Crystal, Symmetry, System, Method, Result
Sr2FeAl3O8, P21, for T = 300 K, r2SCAN+U, third-order anharmonic force in classically sampled thermal configurations as a percent of the harmonic force 16; percent of heat-carrying phonon scattering due to four-phonon processes 11; percentage of κ_lat carried by phonon coherences 22
Ca3AsBr3, Pm-3m, -, r2SCAN+rVV10, Ca RMS displacement per axis at 0 K 0.053 Å; As RMS displacement per axis at 0 K 0.042 Å; Br RMS displacement per axis at 0 K 0.057 Å
Mg2MnNbO6, P1, for T = 300 K, r2SCAN+U, "lattice thermal conductivity (κl) along [100] 8.4 W m-1 K-1; κL,b 7.8 W m-1 K-1; c-axis lattice thermal conductivity 8.5 W m-1 K-1"
Ag5VO4F2, Amm2, p-type conduction, HSE06+SOC, (S²σ/τ)_max at T = 300 K 14 ×10¹⁰ W/(m K² s); (S²σ/τ)_max at T = 600 K 27 ×10¹⁰ W/(m K² s); (S²σ/τ)_max at T = 900 K 37 ×10¹⁰ W/(m K² s)